1. Ni2GaSi (P4/mmm), (110) surface, 5.9 Å film: WC work function 4.8 eV
2. MgPbP2 (I-42d): HSE06 shear modulus (Hill average) 26.43 GPa, Young's modulus (Hill average) 68.54 GPa, elastic constant C11 77.50 GPa, elastic constant C12 44.72 GPa, elastic constant C13 45.37 GPa, elastic constant C33 79.86 GPa
3. ordered Hf0.25Zr0.75P (P3m1), neutral vacancy on the zirconium sublattice (VZr) (site 3 of 3), 32-atom cell: r2SCAN density of states within about 0.4 eV of the Fermi level 0.342 states/eV per atom
4. BaLaSb (I4/mmm): PBEsol (remark: doubtful: it relaxed to a cell whose proportions differ from the given one's by over 8%) volume 37 Å³/atom
5. Sc2C (P-3m1), substitutional silver on the scandium site (AgSc), 25% Ag: PBEsol density of states within about 0.4 eV of the Fermi level 0.759 states/eV per atom
6. MgZn2S2Se (Imm2): SOGGA transverse speed of sound in a polycrystal 2.474 km/s, elastic Debye temperature 299.2 K
7. ordered Mg0.5Zn0.5S (P3m1): HSE06 theoretical band gap 3.6 eV
8. TiNi3Zn2 (P4/mmm), (110) surface, 7.7 Å film: PBEsol surface energy 1.9 J/m2
9. alpha-CsReO4 (I41/amd), (001) surface, 7.3 Å film: HSE06@PBE ionization energy 8.4 eV
10. La4BBrCl4 (C2/m): r2SCAN+SOC theoretical band gap 0.0 eV
11. VMn5Ga4 (P4/mmm), (110) surface, 8.0 Å film: r2SCAN (remark: doubtful) work function 4.7 eV
12. Ru2NiCu (P4/mmm), substitutional iron on the copper site (FeCu), 1 in 9: r2SCAN density of states within about 0.4 eV of the Fermi level 1.157 states/eV per atom, spin polarisation near the Fermi level 3.84 %, largest spin moment on one atom 2.894 μB
13. ordered Ga1.5Al0.5NAs (P1): PBEsol (remark: doubtful: it relaxed to a cell whose proportions differ from the given one's by over 8%) density of states within about 0.4 eV of the Fermi level 0.105 states/eV per atom
14. Pd2In (Pnma), (010) surface, 4.2 Å film: PBEsol (remark: doubtful: the cells may differ in a second way, such as a distortion that only some of them made, so their differences needn't come from the stated change) surface energy 1.5 J/m2
15. CaY3Si8 (P-4m2): r2SCAN lattice constant a 4.240 Å, lattice constant c 13.19 Å
16. TiPt3Te8 (P-3m1), neutral Ti-on-Pt antisite (site 1 of 2), 36-atom cell, from the pure elements: r2SCAN+rVV10 (remark: doubtful: it includes the strain energy of another functional's geometry) formation energy -0.3 eV